compound; symmetry; case; functional; formation energy [eV]
TbCuAs₂; P4/nmm; neutral vacant Tb site, relative to the pure elements, supercell of 32 atoms; PET-OMat-S (machine-learned potential); 4.57